We ran ωB97M-V//r²SCAN+rVV10 on the reaction Ru(dmbd)(CO)3 → Ru(dmbd)(CO)2* + CO (Ru(dmbd)(CO)3 = tricarbonyl(2,3-dimethylbutadiene)ruthenium) at a full inhibitor layer of butylphosphonic acid (bound by BuPO3H2 + OH* → PC4H10O3* + H2O; 3.4 per nm²) on amorphous SiO2 with 4.1 OH per nm² (1.45 nm² cell) (remark: not checked against measurements; from a constrained structure, not a true saddle; one patch of a glass that a learned potential made; the slab has a lower form) and found that its TS energy relative to separated reactants is 4.34 eV and its activation energy E<sub>a</sub> referenced to the adsorbed state is 5.17 eV.